When the La-Pd compound La2Pd5 in #66 is calculated with r2SCAN, the ε2^inter(3 eV) is 15 and the ε2^inter(5 eV) is 10.
We ran r2SCAN on the Pd-Pt-Au compound PdPt4Au4 in #139 and found that its ε2^inter(0.5 eV) is 76, its ε2^inter(0.75 eV) is 53, its ε2^inter(1 eV) is 41, its ε2^inter(1.25 eV) is 32, its ε2^inter(1.5 eV) is 26 and its ε2^inter(2 eV) is 17.
We ran r2SCAN on LiSrPdAs2 in I-4m2 and found that its ε2^inter(0.5 eV) is 8.5, its ε2^inter(0.75 eV) is 9.5, its ε2^inter(1 eV) is 11, its ε2^inter(1.25 eV) is 7.5, its ε2^inter(1.5 eV) is 9.1 and its ε2^inter(2 eV) is 10.
When Sc2GeTe in #160 is calculated with r2SCAN, the ε2^inter(0.5 eV) is 0.09, the ε2^inter(0.75 eV) is 9.8, the ε2^inter(1 eV) is 16, the ε2^inter(1.25 eV) is 17, the ε2^inter(1.5 eV) is 18 and the ε2^inter(2 eV) is 11.
We ran r2SCAN on the Ca-Pd-Zn compound Ca3PdZn3 in #12 and found that its ε2^inter(0.5 eV) is 103, its ε2^inter(0.75 eV) is 44, its ε2^inter(1 eV) is 32, its ε2^inter(1.25 eV) is 21, its ε2^inter(1.5 eV) is 15 and its ε2^inter(2 eV) is 8.8.
We ran r2SCAN on tantalum iron boride (Ta7Fe3B8) in #191 and found that its ε2^inter(0.5 eV) is 62, its ε2^inter(0.75 eV) is 46, its ε2^inter(1 eV) is 40, its ε2^inter(1.25 eV) is 36, its ε2^inter(1.5 eV) is 31 and its ε2^inter(2 eV) is 20.
We ran r2SCAN on zirconium nickel carbide (Zr2NiC) in #63 and found that its ε2^inter(3 eV) is 13 and its ε2^inter(5 eV) is 8.4.
When the U-Co-Sn compound UCo4Sn in #216 is calculated with r2SCAN, the ε2^inter(0.5 eV) is 31, the ε2^inter(0.75 eV) is 42, the ε2^inter(1 eV) is 42, the ε2^inter(1.25 eV) is 41, the ε2^inter(1.5 eV) is 39 and the ε2^inter(2 eV) is 31.
When copper silicide (Cu5Si) in #38 is calculated with r2SCAN, the ε2^inter(0.5 eV) is 90, the ε2^inter(0.75 eV) is 52, the ε2^inter(1 eV) is 41, the ε2^inter(1.25 eV) is 29, the ε2^inter(1.5 eV) is 28 and the ε2^inter(2 eV) is 17.
When CaZnBi in C2/m is calculated with r²SCAN+rVV10, the ε2^inter(0.5 eV) is 1.6, the ε2^inter(0.75 eV) is 3.2, the ε2^inter(1 eV) is 4.2, the ε2^inter(1.25 eV) is 8.5, the ε2^inter(1.5 eV) is 13 and the ε2^inter(2 eV) is 18.
When the Ti-Mo compound TiMo3 in #71 is calculated with r2SCAN, the ε2^inter(3 eV) is 21 and the ε2^inter(5 eV) is 17.
We ran r2SCAN on the Mg-Cu compound Mg2Cu in #140 and found that its ε2^inter(0.5 eV) is 88, its ε2^inter(0.75 eV) is 60, its ε2^inter(1 eV) is 61, its ε2^inter(1.25 eV) is 46, its ε2^inter(1.5 eV) is 23 and its ε2^inter(2 eV) is 8.7.
When palladium copper antimonide (Pd9Cu2Sb) in #123 is calculated with r2SCAN, the ε2^inter(0.5 eV) is 170, the ε2^inter(0.75 eV) is 87, the ε2^inter(1 eV) is 52, the ε2^inter(1.25 eV) is 37, the ε2^inter(1.5 eV) is 30 and the ε2^inter(2 eV) is 19.
We ran r²SCAN+rVV10 on ordered YTe0.75S0.25 in #65 and found that its ε2^inter(0.5 eV) is 36, its ε2^inter(0.75 eV) is 19, its ε2^inter(1 eV) is 25, its ε2^inter(1.25 eV) is 18, its ε2^inter(1.5 eV) is 13 and its ε2^inter(2 eV) is 7.8.
When Y6As3P2S in #12 is calculated with r2SCAN, the ε2^inter(3 eV) is 8.3 and the ε2^inter(5 eV) is 8.7.
We ran r2SCAN on the Pd-Sn-Bi compound Pd9SnBi2 in #123 and found that its ε2^inter(3 eV) is 11 and its ε2^inter(5 eV) is 7.1.
When In3Ga8Sn3 in Immm is calculated with r2SCAN, the ε2^inter(0.5 eV) is 184, the ε2^inter(0.75 eV) is 110, the ε2^inter(1 eV) is 86, the ε2^inter(1.25 eV) is 76, the ε2^inter(1.5 eV) is 57 and the ε2^inter(2 eV) is 30.
When the Ti-Ta-V compound TiTa3V8 in #156 is calculated with r2SCAN, the ε2^inter(3 eV) is 20 and the ε2^inter(5 eV) is 15.
When the Sr-Pd-Ga compound Sr2Pd2Ga3 in #12 is calculated with r2SCAN, the ε2^inter(0.5 eV) is 64, the ε2^inter(0.75 eV) is 35, the ε2^inter(1 eV) is 27, the ε2^inter(1.25 eV) is 20, the ε2^inter(1.5 eV) is 17 and the ε2^inter(2 eV) is 13.
When La3Cu4As4O2 in #139 is calculated with r2SCAN, the ε2^inter(3 eV) is 12 and the ε2^inter(5 eV) is 6.4.
When Au2ZrGe in P4/mmm is calculated with r2SCAN, the ε2^inter(0.5 eV) is 64, the ε2^inter(0.75 eV) is 47, the ε2^inter(1 eV) is 40, the ε2^inter(1.25 eV) is 33, the ε2^inter(1.5 eV) is 31 and the ε2^inter(2 eV) is 26.
We ran r2SCAN on the Sr-Ag-Zn compound SrAg6Zn6 in #71 and found that its ε2^inter(0.5 eV) is 88, its ε2^inter(0.75 eV) is 65, its ε2^inter(1 eV) is 52, its ε2^inter(1.25 eV) is 38, its ε2^inter(1.5 eV) is 23 and its ε2^inter(2 eV) is 12.
When Y3Au2Ga9 in Immm is calculated with r2SCAN, the ε2^inter(0.5 eV) is 64, the ε2^inter(0.75 eV) is 45, the ε2^inter(1 eV) is 34, the ε2^inter(1.25 eV) is 33, the ε2^inter(1.5 eV) is 29 and the ε2^inter(2 eV) is 31.
When the Y-Ni compound Y3Ni4 in #63 is calculated with r2SCAN, the ε2^inter(0.5 eV) is 71, the ε2^inter(0.75 eV) is 53, the ε2^inter(1 eV) is 41, the ε2^inter(1.25 eV) is 38, the ε2^inter(1.5 eV) is 28 and the ε2^inter(2 eV) is 20.